Simulation summary

We ran PBEsol ΔSCF on r2SCAN+rVV10 geometries on a surface Hf atom (bonded to 6 O; 0.9 Å below the adsorbate-free surface's top heavy atom) beside reacted iPrOH (split into C3H7O (on Hf) and H (on O)) on bare monoclinic HfO2(001) (coverage 0.95 per nm²) (remark: its lab check passed, but had no case like this; the surface is metastable, as it has a lower form; its calibration, in a metal, may not carry over; other products may be lower; less sure for a transition metal in a compound) and found that its core-level Hf 4f7/2 binding energy (from the vacuum level of the adsorbate-free surface, calibrated to one measured line) is 21.86 eV.